GdTa₇O₁₉ (gadolinium tantalum oxide) (P-6c2) by Boltzmann equation in r2SCAN → r2SCAN BTE coherent share of κ_lat at room temperature 29.77 %, r2SCAN Boltzmann-equation mean phonon linewidth relative to frequency at room temperature 5.02 %
ScGaNb₂O₈ (scandium gallium niobium oxide) (Cm) by r2SCAN → V/N 13.1 A^3/atom
Zr₂H (zirconium hydride) (Pn-3m) by PBEsol → magnetic moment per atom 0.00 μB per atom
Ta3GaC (Cmcm), (001) surface by r2SCAN → surface formation energy 2.63 J m⁻²
BaZn₂As₂ (barium zinc arsenide) (Pnma), (010) surface plane by r2SCAN+rVV10 → ionisation energy 3.76 eV
B-V2O5 (C2/c) by r2SCAN+rVV10 → elastic shear modulus 71 GPa, Young's modulus (Y) 182 GPa
PbCdSiS4 (P212121) by r2SCAN+rVV10 → elastic shear modulus 14 GPa, Young's modulus (Y) 38 GPa
LaSb3Te7Se2 (C2221) by HSE06 → calculated E_g 1.25 eV
RbSc₂TaO₆ (rubidium scandium tantalum oxide) (R-3) by PBE0 → static relative permittivity 13.8
TiZn2In (P4/mmm), (221) surface by r2SCAN → workfunction 4.27 eV
Sr₃Ti₂O₆ (strontium titanium oxide) (Imm2) by r2SCAN (remark: the magnetic order is undecided) → magnetic moment per atom 0.02 μB per atom
Ir₃AlSi₃ (iridium aluminum silicide) (P4₁2₁2), (103) surface plane by r2SCAN → workfunction 4.57 eV
Os₂NBr₈ (C2/m) by r2SCAN, with a whole hole → X-ray absorption cross section at the first maximum of the nitrogen K edge in the full-core-hole approximation 6.440 Mb, photon energy of the first N K-edge NEXAFS peak (FCH) 398.5 eV, N K-edge E_0 (first inflection, FCH) 398.1 eV, position of the most intense feature in the nitrogen K-edge spectrum calculated with a full 1s hole 398.5 eV
Sc3Hf2WOs6 (P-3m1) by r2SCAN → r2SCAN electron-phonon resistivity at room temperature in the lowest-resistivity direction 4.53 micro-ohm cm, ρ_max/ρ_min over crystal directions in r2SCAN 1.07, phonon-limited resistivity at 77 K from the Ziman formula (r2SCAN) 0.72 micro-ohm cm, r2SCAN phonon-limited TCR at room temperature 0.363 % per K, Drude transport lifetime τ_tr at room temperature 56.3 fs, r2SCAN plasma frequency 4.33 eV
ordered Hf₀.₅Ti₀.₅O₂ (P2₁2₁2₁) by HSE06 → calculated E_g 4.19 eV [measured: Hf0.5Ti0.5O2 (orthorhombic, Pbcn): optical gap = 3.42 eV (film, annealed, indirect allowed transition, XPS Hf:Ti 0.38:0.62, optical absorption)]
Sc2TeS2 (Immm) by r2SCAN+rVV10 → formation energy per atom -1.93 eV/atom